Calculated properties

When rhombohedral K3TlCe3S8 (R-3m, No. 166) is calculated with hybrid DFT (HSE06), the largest absolute integrated magnetization in any Ce atomic sphere is 0.98 μB.